Computed values

ordered GaP₀.₂₅Sb₀.₇₅ in Cm by v2-sregTM -> DOS within ~0.4 eV of EF 0.049 states/eV per atom
Cs₄RuO₄ in I4/m by r2SCAN+D3(BJ) (remark: not the ground state) -> average electron effective mass 5.24 m_0
CuInS2 in Pna21 by GGA-PBEsol -> K0 75 GPa; vs lab value: CuInS2 (chalcopyrite, I-42d): bulk modulus 71.1 GPa
Ag₂GaS₃ in Cc by r2SCAN-L -> DOS within ~0.4 eV of EF 0.541 states/eV per atom
ordered Ga₀.₅Al₀.₅P₀.₁₂₅As₀.₈₇₅ in R3, neutral As vacancy (V_As) (site 1 of 3), periodic cell with 32 atoms by GGA-PBEsol -> calculated gap between the highest occupied and lowest unoccupied levels 0.000 eV
α-Li2IrO3 in C2/m, (010) surface, 12.6 Å film by SevenNet-l3i5 (machine-learned potential) -> E_surf 1.76 J/m²
CaBi in P4/mmm, (110) surface plane, 10.5 Å thin film by r2SCAN meta-GGA (remark: doubtful) -> DOS within ~0.2 eV of EF 0.288 states/eV per atom
HfAlC₂ in P4/mmm, (110) surface plane, 11.3 Å thin film by r2SCAN+SOC -> E_surf 1.34 J/m²